Computed values

HfCp(NMe2)3 adsorbed on α-cristobalite SiO2(101) with 4.9 F per nm², adsorbed as the whole molecule, 0.61 per square nanometre by r2SCAN+rVV10 => shortest non-bonded adsorbate Hf to surface F distance 3.47 Å, largest-magnitude change in Hf-C bond length on adsorption (signed) -0.050 Å, largest-magnitude change in Hf-N bond length on adsorption (signed) 0.021 Å